Computed values

rev-vdW-DF2 predicts that an ordered monolayer of the phosphonic acid C10H6F17O3P (R-PO(OH)2 → RPO3* + H2, R = 1H,1H,2H,2H-perfluorodecyl) on bare (110)-oriented tantalum surface (molecular coverage 3.72 nm⁻², 2 per periodic cell) (remark: not checked against measurements) has a reaction energy per molecule (from the uncoated surface and the gas, negative if favourable) of -4.63 eV, a reaction energy per area (from the uncoated surface and the gas, negative if favourable) of -17.3 eV/nm² and a work function of the uncoated surface of 5.06 eV. rev-vdW-DF2 gives an ordered monolayer of the aminosilane C8H21NSi (O-H* + R-SiMe2(NMe2) → O-SiMe2R* + HNMe2, R = butyl) on α-quartz SiO2(10-10) with 7.6 vicinal silanols per nm² (molecular coverage 2.55 nm⁻², 2 per periodic cell) (remark: not checked against measurements) a reaction energy per molecule (from the uncoated surface and the gas, negative if favourable) of -0.90 eV and a reaction energy per area (from the uncoated surface and the gas, negative if favourable) of -2.3 eV/nm².